Simulation summary

Ra2PoO4 (I4/mmm) by r²SCAN -> electron effective mass in the ab plane 0.12 m_0, me* along c 0.60 m_0
ThH₂Cl₂ (#166) by r2SCAN+rVV10 -> electron effective mass in the ab plane 1.4 m_0
ordered Ge₀.₄₃₇₅Si₀.₅₆₂₅ (#1) by r²SCAN -> effective electron mass at 4° to the b* axis 0.22 m_0, electron effective mass at 4° from the a axis 0.26 m_0, electron effective mass at 2° from the c axis 0.79 m_0
CaMg₂ZnF₈ (#65) by r²SCAN -> me* along c 0.56 m_0, me* along a 0.57 m_0, me* along b 0.58 m_0
Tl2CrF5 (P4/mmm) by r2SCAN+U -> electron effective mass in the ab plane 5.1 m_0, me* along c 0.57 m_0
Lu3BiSn4O14 (R-3m) by r²SCAN -> electron effective mass in the ab plane 0.58 m_0, me* along c 0.41 m_0
Sr2YCu3O6 (P4/mmm) by r²SCAN -> electron effective mass in the ab plane 0.68 m_0, me* along c 13 m_0
Y₃FeO₆ (#36) by r2SCAN+U -> me* along a 10 m_0, me* along c 12 m_0, me* along b 18 m_0
ScCrAsO₆ (#102) by r2SCAN+U -> electron effective mass in the ab plane 6.3 m_0, me* along c 6.9 m_0
LiCaBr₃ (#11) by r2SCAN+rVV10 -> me* along b 0.49 m_0, electron effective mass at 7° from [101̄] 1.1 m_0, effective electron mass at 26° to the a* axis 2.8 m_0
SrAg₂MnCl₆ (#148) by r2SCAN+U+rVV10 -> electron effective mass in the ab plane 0.39 m_0, me* along c 0.44 m_0
goosecreekite (CaAl₂Si₆O₁₆·5H₂O) by r²SCAN -> effective electron mass at 6° to the a* axis 0.53 m_0, electron mass transverse to that direction 0.52 m_0
C₁₀H₁₀Cl₂N₂Si (#2) by r2SCAN+rVV10 -> electron effective mass in a direction tilted 3 degrees from the perpendicular to the ab plane 1.8 m_0, electron effective mass at 2° from [110] 5.2 m_0, electron effective mass at 4° from [11̄0] 13 m_0
La2Mo2O7 (Pnnm) by r2SCAN+U -> me* along c 0.81 m_0, me* along a 1.2 m_0
Ca₃CdBr₈ (#166) by r2SCAN+rVV10 -> electron effective mass in the ab plane 0.42 m_0
CsBa₂Al₂F₁₁ (#139) by r²SCAN -> electron effective mass in the ab plane 0.62 m_0, me* along c 0.59 m_0
Pb₂VCl₆ (#148) by r2SCAN+U+rVV10 -> electron effective mass in the ab plane 0.69 m_0, me* along c 0.41 m_0
K4PdP2S8 (P-1) by r2SCAN+rVV10 -> effective electron mass at 13° to the a* axis 1.4 m_0, electron effective mass at 12° from the c axis 4.3 m_0, effective electron mass at 2° to the b* axis 16 m_0
CsNaTlAs (#44) by r2SCAN+rVV10 -> me* along a 0.40 m_0, me* along b 0.76 m_0
Cs₂NbSeS₂ (#12) by r2SCAN+rVV10 -> electron effective mass at 17° from [101] 1.0 m_0, me* along b 2.3 m_0, electron effective mass at 5° from [101̄] 3.0 m_0
Ga2V3O8 (C2/c) by r2SCAN+U -> me* along a 4.5 m_0, me* along c 6.0 m_0, me* along b 11 m_0
K2TiPoS2 (Cmcm) by r2SCAN+rVV10 -> me* along c 0.33 m_0, me* along a 5.3 m_0, me* along b 10 m_0
NpCm2O6 (P-3m1) by r²SCAN -> electron effective mass in the ab plane 7.3 m_0
Na₂LiVO₄ (#31) by r²SCAN -> me* along c 12 m_0, me* along a 20 m_0